## EuPdZn (Pnma, #62)
PBE+U results
formation energy: -0.6 eV per atom

## MgY₂GeO₆ (P4/mmm, #123)
MACE-MPA-0 (machine-learned potential) results
formation energy: -2.7 eV per atom